{"formula": "rock salt calcium monosulfide", "case": "holes in the valence band", "xc": "HSE06 with spin–orbit coupling", "S at carrier concentration 1e+18 cm⁻³ and T = 300 K [μV/K]": 516, "S at carrier concentration 1e+19 cm⁻³ and T = 300 K [μV/K]": 321, "S at carrier concentration 1e+20 cm⁻³ and T = 300 K [μV/K]": 150, "S at carrier concentration 1e+21 cm⁻³ and T = 300 K [μV/K]": 54}
{"formula": "NaCaIrH6", "sg": "F-43m", "case": "electron transport", "xc": "HSE06 with spin–orbit coupling", "S at carrier concentration 1e+18 cm⁻³ and T = 300 K [μV/K]": -506, "S at carrier concentration 1e+19 cm⁻³ and T = 300 K [μV/K]": -310, "S at carrier concentration 1e+20 cm⁻³ and T = 300 K [μV/K]": -132, "S at carrier concentration 1e+21 cm⁻³ and T = 300 K [μV/K]": -34}
{"formula": "Cd4ZnO5", "sg": "I4", "case": "electrons", "xc": "r2SCAN with spin–orbit coupling", "remark": "The undoped crystal's own electrons and holes change the coefficient by 10 μV/K or more up to 10¹⁸ per cm³ at 300 K, up to 10¹⁹ at 600 K and up to 10¹⁹ at 900 K, and the second set's often at heavier doping and lower temperature too. Those values hang on the gap, and on giving electrons and holes the same relaxation time. r2SCAN usually makes a gap too narrow. HSE06 gives these bands a gap of 1.05 eV", "S at carrier concentration 1e+18 cm⁻³ and T = 300 K [μV/K]": -233, "S at carrier concentration 1e+19 cm⁻³ and T = 300 K [μV/K]": -94, "S at carrier concentration 1e+20 cm⁻³ and T = 300 K [μV/K]": -25}
{"formula": "SrYAuSe3", "sg": "P21/m", "case": "electrons", "xc": "r2SCAN with spin–orbit coupling", "remark": "The undoped crystal's own electrons and holes change the coefficient by 10 μV/K or more up to 10¹⁸ per cm³ at 600 K and up to 10¹⁹ at 900 K, and the second set's often at heavier doping and lower temperature too. Those values hang on the gap, and on giving electrons and holes the same relaxation time. r2SCAN usually makes a gap too narrow. HSE06 gives these bands a gap of 0.91 eV", "S at carrier concentration 1e+18 cm⁻³ and T = 300 K [μV/K]": -379, "S at carrier concentration 1e+19 cm⁻³ and T = 300 K [μV/K]": -202, "S at carrier concentration 1e+20 cm⁻³ and T = 300 K [μV/K]": -82}
{"formula": "LaP7", "sg": "P2_1/c", "case": "electron transport", "xc": "HSE06 with spin–orbit coupling", "S at carrier concentration 1e+18 cm⁻³ and T = 300 K [μV/K]": -544, "S at carrier concentration 1e+19 cm⁻³ and T = 300 K [μV/K]": -346, "S at carrier concentration 1e+20 cm⁻³ and T = 300 K [μV/K]": -155, "S at carrier concentration 1e+21 cm⁻³ and T = 300 K [μV/K]": -41}
{"formula": "BiAuSeS", "sg": "R3m", "case": "holes in the valence band", "xc": "HSE06 with spin–orbit coupling", "S at carrier concentration 1e+18 cm⁻³ and T = 300 K [μV/K]": 640, "S at carrier concentration 1e+19 cm⁻³ and T = 300 K [μV/K]": 443, "S at carrier concentration 1e+20 cm⁻³ and T = 300 K [μV/K]": 253, "S at carrier concentration 1e+21 cm⁻³ and T = 300 K [μV/K]": 99}
{"formula": "orthorhombic lanthanum dititanate", "sg": "Cmc2_1", "case": "electron transport", "xc": "r2SCAN with spin–orbit coupling", "S at carrier concentration 1e+18 cm⁻³ and T = 300 K [μV/K]": -588, "S at carrier concentration 1e+19 cm⁻³ and T = 300 K [μV/K]": -391, "S at carrier concentration 1e+20 cm⁻³ and T = 300 K [μV/K]": -203, "S at carrier concentration 1e+21 cm⁻³ and T = 300 K [μV/K]": -85}
{"formula": "Mg2InVN4", "sg": "Pmn2_1", "case": "electron transport", "xc": "r2SCAN with spin–orbit coupling", "S at carrier concentration 1e+18 cm⁻³ and T = 300 K [μV/K]": -754, "S at carrier concentration 1e+19 cm⁻³ and T = 300 K [μV/K]": -555, "S at carrier concentration 1e+20 cm⁻³ and T = 300 K [μV/K]": -357, "S at carrier concentration 1e+21 cm⁻³ and T = 300 K [μV/K]": -164}
{"formula": "ZnZr(SO4)3", "sg": "R3c", "case": "electron transport", "xc": "HSE06 with spin–orbit coupling", "S at carrier concentration 1e+18 cm⁻³ and T = 300 K [μV/K]": -709, "S at carrier concentration 1e+19 cm⁻³ and T = 300 K [μV/K]": -511, "S at carrier concentration 1e+20 cm⁻³ and T = 300 K [μV/K]": -312, "S at carrier concentration 1e+21 cm⁻³ and T = 300 K [μV/K]": -109}
{"formula": "cesium hydrogen sulfide", "sg": "I4/m", "case": "holes in the valence band", "xc": "HSE06 with spin–orbit coupling", "S at carrier concentration 1e+18 cm⁻³ and T = 300 K [μV/K]": 597, "S at carrier concentration 1e+19 cm⁻³ and T = 300 K [μV/K]": 401, "S at carrier concentration 1e+20 cm⁻³ and T = 300 K [μV/K]": 222, "S at carrier concentration 1e+21 cm⁻³ and T = 300 K [μV/K]": 108}
{"formula": "Ca5Ga2As6", "sg": "Pbam", "case": "electron transport", "xc": "r2SCAN with spin–orbit coupling", "remark": "The undoped crystal's own electrons and holes change the coefficient by 10 μV/K or more up to 10¹⁹ per cm³ at 600 K and up to 10¹⁹ at 900 K, and the second set's often at heavier doping and lower temperature too. Those values hang on the gap, and on giving electrons and holes the same relaxation time. r2SCAN usually makes a gap too narrow. HSE06 gives these bands a gap of 0.69 eV", "S at carrier concentration 1e+18 cm⁻³ and T = 300 K [μV/K]": -442, "S at carrier concentration 1e+19 cm⁻³ and T = 300 K [μV/K]": -254, "S at carrier concentration 1e+20 cm⁻³ and T = 300 K [μV/K]": -99, "S at carrier concentration 1e+21 cm⁻³ and T = 300 K [μV/K]": -13}
{"formula": "anatase (titanium(IV) oxide)", "case": "electron transport", "xc": "r2SCAN with spin–orbit coupling", "S at carrier concentration 1e+18 cm⁻³ and T = 300 K [μV/K]": -484, "S at carrier concentration 1e+19 cm⁻³ and T = 300 K [μV/K]": -289, "S at carrier concentration 1e+20 cm⁻³ and T = 300 K [μV/K]": -118, "S at carrier concentration 1e+21 cm⁻³ and T = 300 K [μV/K]": -30}
{"formula": "CaSn2O4", "sg": "Imma", "case": "holes in the valence band", "xc": "HSE06 with spin–orbit coupling", "S at carrier concentration 1e+18 cm⁻³ and T = 300 K [μV/K]": 543, "S at carrier concentration 1e+19 cm⁻³ and T = 300 K [μV/K]": 346, "S at carrier concentration 1e+20 cm⁻³ and T = 300 K [μV/K]": 166, "S at carrier concentration 1e+21 cm⁻³ and T = 300 K [μV/K]": 54}
{"formula": "SrZnAsF", "sg": "P4/nmm", "case": "holes in the valence band", "xc": "HSE06 with spin–orbit coupling", "S at carrier concentration 1e+18 cm⁻³ and T = 300 K [μV/K]": 510, "S at carrier concentration 1e+19 cm⁻³ and T = 300 K [μV/K]": 316, "S at carrier concentration 1e+20 cm⁻³ and T = 300 K [μV/K]": 157, "S at carrier concentration 1e+21 cm⁻³ and T = 300 K [μV/K]": 52}
{"formula": "SrMg2Bi2", "sg": "P-3m1", "case": "electron transport", "xc": "r2SCAN with spin–orbit coupling", "remark": "The undoped crystal's own electrons and holes change the coefficient by 10 μV/K or more up to 10¹⁸ per cm³ at 600 K and up to 10¹⁹ at 900 K, and the second set's often at heavier doping and lower temperature too. Those values hang on the gap, and on giving electrons and holes the same relaxation time. r2SCAN usually makes a gap too narrow. HSE06 gives these bands a gap of 0.50 eV", "S at carrier concentration 1e+18 cm⁻³ and T = 300 K [μV/K]": -507, "S at carrier concentration 1e+19 cm⁻³ and T = 300 K [μV/K]": -314, "S at carrier concentration 1e+20 cm⁻³ and T = 300 K [μV/K]": -144, "S at carrier concentration 1e+21 cm⁻³ and T = 300 K [μV/K]": -38}
{"formula": "Ca3In2As4", "sg": "Pnnm", "case": "electrons", "xc": "r2SCAN with spin–orbit coupling", "remark": "The undoped crystal's own electrons and holes change the coefficient by 10 μV/K or more up to 10¹⁸ per cm³ at 900 K, and the second set's often at heavier doping and lower temperature too. Those values hang on the gap, and on giving electrons and holes the same relaxation time. r2SCAN usually makes a gap too narrow. HSE06 gives these bands a gap of 0.82 eV", "S at carrier concentration 1e+18 cm⁻³ and T = 300 K [μV/K]": -220, "S at carrier concentration 1e+19 cm⁻³ and T = 300 K [μV/K]": -86, "S at carrier concentration 1e+20 cm⁻³ and T = 300 K [μV/K]": -99}
{"formula": "boron disulfide", "sg": "P2_1/c", "case": "electron transport", "xc": "r2SCAN with spin–orbit coupling", "S at carrier concentration 1e+18 cm⁻³ and T = 300 K [μV/K]": -638, "S at carrier concentration 1e+19 cm⁻³ and T = 300 K [μV/K]": -442, "S at carrier concentration 1e+20 cm⁻³ and T = 300 K [μV/K]": -262, "S at carrier concentration 1e+21 cm⁻³ and T = 300 K [μV/K]": -130}
{"formula": "3C-carborundum", "case": "holes in the valence band", "xc": "r2SCAN with spin–orbit coupling", "S at carrier concentration 1e+18 cm⁻³ and T = 300 K [μV/K]": 636, "S at carrier concentration 1e+19 cm⁻³ and T = 300 K [μV/K]": 438, "S at carrier concentration 1e+20 cm⁻³ and T = 300 K [μV/K]": 244, "S at carrier concentration 1e+21 cm⁻³ and T = 300 K [μV/K]": 78}
{"formula": "BiAlBr6", "sg": "P-1", "case": "holes in the valence band", "xc": "r2SCAN with spin–orbit coupling", "S at carrier concentration 1e+18 cm⁻³ and T = 300 K [μV/K]": 652, "S at carrier concentration 1e+19 cm⁻³ and T = 300 K [μV/K]": 454, "S at carrier concentration 1e+20 cm⁻³ and T = 300 K [μV/K]": 261, "S at carrier concentration 1e+21 cm⁻³ and T = 300 K [μV/K]": 93}
{"formula": "AgRh(SO4)2", "sg": "C2/m", "case": "electron transport", "xc": "r2SCAN with spin–orbit coupling", "S at carrier concentration 1e+18 cm⁻³ and T = 300 K [μV/K]": -704, "S at carrier concentration 1e+19 cm⁻³ and T = 300 K [μV/K]": -506, "S at carrier concentration 1e+20 cm⁻³ and T = 300 K [μV/K]": -310, "S at carrier concentration 1e+21 cm⁻³ and T = 300 K [μV/K]": -130}
{"formula": "lanthanum strontium aluminate", "sg": "I4mm", "case": "electron transport", "xc": "HSE06 with spin–orbit coupling", "S at carrier concentration 1e+18 cm⁻³ and T = 300 K [μV/K]": -427, "S at carrier concentration 1e+19 cm⁻³ and T = 300 K [μV/K]": -234, "S at carrier concentration 1e+20 cm⁻³ and T = 300 K [μV/K]": -81}
{"formula": "Cs2HgSe2", "sg": "Pbam", "case": "holes in the valence band", "xc": "HSE06 with spin–orbit coupling", "S at carrier concentration 1e+18 cm⁻³ and T = 300 K [μV/K]": 656, "S at carrier concentration 1e+19 cm⁻³ and T = 300 K [μV/K]": 459, "S at carrier concentration 1e+20 cm⁻³ and T = 300 K [μV/K]": 267, "S at carrier concentration 1e+21 cm⁻³ and T = 300 K [μV/K]": 102}
{"formula": "ZnBeSe2", "sg": "Pmn21", "case": "holes", "xc": "HSE06 with spin–orbit coupling", "S at carrier concentration 1e+18 cm⁻³ and T = 300 K [μV/K]": 435, "S at carrier concentration 1e+19 cm⁻³ and T = 300 K [μV/K]": 244, "S at carrier concentration 1e+20 cm⁻³ and T = 300 K [μV/K]": 95, "S at carrier concentration 1e+21 cm⁻³ and T = 300 K [μV/K]": 37}
{"formula": "wurtzite-derived beryllium silicon nitride", "case": "electron transport", "xc": "HSE06 with spin–orbit coupling", "S at carrier concentration 1e+18 cm⁻³ and T = 300 K [μV/K]": -456, "S at carrier concentration 1e+19 cm⁻³ and T = 300 K [μV/K]": -262, "S at carrier concentration 1e+20 cm⁻³ and T = 300 K [μV/K]": -98, "S at carrier concentration 1e+21 cm⁻³ and T = 300 K [μV/K]": -43}
{"formula": "ordered MoSe0.5S1.5", "sg": "P3m1", "case": "electron transport", "xc": "r2SCAN with spin–orbit coupling", "remark": "The undoped crystal's own electrons and holes change the coefficient by 10 μV/K or more up to 10¹⁹ per cm³ at 900 K, and the second set's often at heavier doping and lower temperature too. Those values hang on the gap, and on giving electrons and holes the same relaxation time. r2SCAN usually makes a gap too narrow. HSE06 gives these bands a gap of 1.16 eV", "S at carrier concentration 1e+18 cm⁻³ and T = 300 K [μV/K]": -541, "S at carrier concentration 1e+19 cm⁻³ and T = 300 K [μV/K]": -343, "S at carrier concentration 1e+20 cm⁻³ and T = 300 K [μV/K]": -150, "S at carrier concentration 1e+21 cm⁻³ and T = 300 K [μV/K]": -63}
{"formula": "niningerite (magnesium monosulfide)", "case": "electron transport", "xc": "r2SCAN with spin–orbit coupling", "S at carrier concentration 1e+18 cm⁻³ and T = 300 K [μV/K]": -458, "S at carrier concentration 1e+19 cm⁻³ and T = 300 K [μV/K]": -264, "S at carrier concentration 1e+20 cm⁻³ and T = 300 K [μV/K]": -100, "S at carrier concentration 1e+21 cm⁻³ and T = 300 K [μV/K]": -25}
{"formula": "V2Mo2O11", "sg": "R-3m", "case": "holes in the valence band", "xc": "HSE06 with spin–orbit coupling", "S at carrier concentration 1e+18 cm⁻³ and T = 300 K [μV/K]": 714, "S at carrier concentration 1e+19 cm⁻³ and T = 300 K [μV/K]": 516, "S at carrier concentration 1e+20 cm⁻³ and T = 300 K [μV/K]": 324, "S at carrier concentration 1e+21 cm⁻³ and T = 300 K [μV/K]": 161}
{"formula": "CdZn4Te5", "sg": "P3m1", "case": "holes", "xc": "HSE06 with spin–orbit coupling", "S at carrier concentration 1e+18 cm⁻³ and T = 300 K [μV/K]": 339, "S at carrier concentration 1e+19 cm⁻³ and T = 300 K [μV/K]": 146, "S at carrier concentration 1e+20 cm⁻³ and T = 300 K [μV/K]": 51}
{"formula": "Sr4Ta2O9", "sg": "P6_3/m", "case": "electron transport", "xc": "r2SCAN with spin–orbit coupling", "S at carrier concentration 1e+18 cm⁻³ and T = 300 K [μV/K]": -509, "S at carrier concentration 1e+19 cm⁻³ and T = 300 K [μV/K]": -313, "S at carrier concentration 1e+20 cm⁻³ and T = 300 K [μV/K]": -140, "S at carrier concentration 1e+21 cm⁻³ and T = 300 K [μV/K]": -48}
{"formula": "BaAgP", "sg": "P6_3/mmc", "case": "holes in the valence band", "xc": "r2SCAN with spin–orbit coupling", "remark": "The undoped crystal's own electrons and holes change the coefficient by 10 μV/K or more up to 10¹⁸ per cm³ at 600 K and up to 10¹⁹ at 900 K, and the second set's often at heavier doping and lower temperature too. Those values hang on the gap, and on giving electrons and holes the same relaxation time. r2SCAN usually makes a gap too narrow. HSE06 gives these bands a gap of 0.74 eV", "S at carrier concentration 1e+18 cm⁻³ and T = 300 K [μV/K]": 382, "S at carrier concentration 1e+19 cm⁻³ and T = 300 K [μV/K]": 200, "S at carrier concentration 1e+20 cm⁻³ and T = 300 K [μV/K]": 65}
{"formula": "arsenic dioxide", "sg": "Pnma", "case": "holes in the valence band", "xc": "r2SCAN with spin–orbit coupling", "S at carrier concentration 1e+18 cm⁻³ and T = 300 K [μV/K]": 737, "S at carrier concentration 1e+19 cm⁻³ and T = 300 K [μV/K]": 539, "S at carrier concentration 1e+20 cm⁻³ and T = 300 K [μV/K]": 341, "S at carrier concentration 1e+21 cm⁻³ and T = 300 K [μV/K]": 146}
{"formula": "LiMg(NH3)2(BH4)3", "sg": "P6_3/m", "case": "electron transport", "xc": "HSE06 with spin–orbit coupling", "S at carrier concentration 1e+18 cm⁻³ and T = 300 K [μV/K]": -468, "S at carrier concentration 1e+19 cm⁻³ and T = 300 K [μV/K]": -273, "S at carrier concentration 1e+20 cm⁻³ and T = 300 K [μV/K]": -110, "S at carrier concentration 1e+21 cm⁻³ and T = 300 K [μV/K]": -54}